First-principles data

Crystal & Space group & System & Functional & Remark & Result \\
\hline
clean NiSi(010) (Pnma setting, b the shortest axis) & - & surface Si atom (bonded to 4 Ni and Si, and to Mo of the adsorbate; 0.2 Å below the adsorbate-free surface's top heavy atom) beside reacted MoCl5 (split into Cl4Mo (on Ni and Si) and Cl (on Si)), adsorbed at an areal density of 0.89/nm² & r2SCAN on r2SCAN+rVV10 geometries & the thin slab distorts; the surface is metastable, as it has a lower form; other products may be lower & ground-state q_Bader(Si) 0.36 e; Si Bader charge (core-hole state, incl. hole charge) -0.55 e \\
quartz (silica) & P3221, No. 154 & substitutional C on the Si site paired with substitutional Mg on the Si site, charge state -2 & r2SCAN & - & Bader charge on a single Si atom at 3.9 Å from the defect centre 3.21 e; Bader charge on a single O atom at 4.2 Å from the defect centre -1.62 e; Bader charge on a single Si atom at 4.5 Å from the defect centre 3.20 e \\
4H-silicon carbide & P63mc, No. 186 & substitutional O on the C site paired with substitutional P on the Si site, 4H polytype, +1 charge state, Si site with 4 C neighbors at 1.88–1.89 Å and C site with 4 Si neighbors at 1.88–1.90 Å & r2SCAN & - & average Bader charge of 3 Si atoms 2.3 Å from the defect center 2.80 e; average Bader charge of 3 C atoms 2.6 Å from the defect center -2.48 e; Bader charge on a single C atom at 2.9 Å from the defect centre -2.70 e; Bader charge on a single C atom at 3.1 Å from the defect centre -2.72 e; average Bader charge of 2 Si atoms 3.3 Å from the defect center 2.72 e; average Bader charge of 2 C atoms 3.5 Å from the defect center -2.74 e \\
adsorbate-free (111) surface of CoSi2 with Si/Co/Si as its top three atomic layers & - & Si atom (in H7NSi3; bonded to 3 H and N) of reacted trisilylamine (split into H7NSi3 (on Co and Si), H (on Co) and H (on Co and Si)), adsorbed at an areal density of 0.91/nm² & r2SCAN on r2SCAN+rVV10 geometries & other products may be lower & ground-state q_Bader(Si) 2.71 e; Si Bader charge (core-hole state, incl. hole charge) 1.95 e; adsorbate Bader electron gain in the core-hole state (overstates charge transfer) 0.62 \\
clean Si(100)-p(2×2) surface with asymmetric dimers & - & surface Si atom (bonded to 3 Si, and to B of the adsorbate; 0.1 Å below the adsorbate-free surface's top heavy atom) beside intact adsorbed BMe3, adsorbed at an areal density of 0.85/nm² & r2SCAN on r2SCAN+rVV10 geometries & at best metastable, as a reacted form is lower & ground-state q_Bader(Si) 0.39 e; Si Bader charge (core-hole state, incl. hole charge) -0.99 e \\
Ti2AlC & P63/mmc & Si migration by the vacancy mechanism, on Al's site, paired with a vacancy of Al & r2SCAN & - & net Bader charge of the Si atom in the transition state -1.50 e; m_Si at the TS 0.0 Bohr magnetons; relaxation volume ΔV_rel at the transition state -2.4 Å³; shortest Si–Ti separation in the transition-state geometry 2.82 Å; shortest Si–Al separation in the transition-state geometry 3.03 Å \\
hydroxylated monoclinic HfO2(001), with 7.6 bridging OH per nm² & - & Si atom (in C3H9Si; bonded to 3 C, and to O of the surface) of the adsorbed product of the step O-H* + SiMe3(NMe2) → O-SiMe3* + HNMe2, coverage 0.95 per nm² & r2SCAN on r2SCAN+rVV10 geometries & the product may have lower forms & ground-state q_Bader(Si) 2.91 e; Si Bader charge (core-hole state, incl. hole charge) 2.20 e; adsorbate Bader electron gain in the core-hole state (overstates charge transfer) 0.24 \\
bare RuAl (110) substrate & - & Si atom (bonded to 4 I, and to Al of the surface) of intact adsorbed SiI4, adsorbed at an areal density of 1.00/nm² & r2SCAN on r2SCAN+rVV10 geometries & at best metastable, as a reacted form is lower & ground-state q_Bader(Si) 0.69 e; Si Bader charge (core-hole state, incl. hole charge) 0.08 e; adsorbate Bader electron gain in the core-hole state (overstates charge transfer) 0.84 \\